DFT results

* TaW3Mo8 (Immm): EAM (force field) (remark: without LO-TO splitting) highest phonon wavenumber at q = 0 (without LO–TO splitting) 274 cm-1